crystal & symmetry & system & functional & result \\
\hline
FeIr$_{3}$ & P4/mmm & Lu substituting for Ir (LuIr) (site 1 of 2), sublattice concentration 1/24 & PBEsol & D(E) averaged from about 0.4 eV below to about 0.4 eV above E$_{F}$ 1.064 states/eV per atom; total magnetic moment per cell 0.001 μB; maximum local spin moment 2.362 μB \\
EuSeO3Cl & Pnma & - & r2SCAN & D(E) averaged from about 0.4 eV below to about 0.4 eV above E$_{F}$ 0.362 states/eV per atom; spin polarization near the Fermi level 78.53 %; maximum local spin moment 6.033 μB \\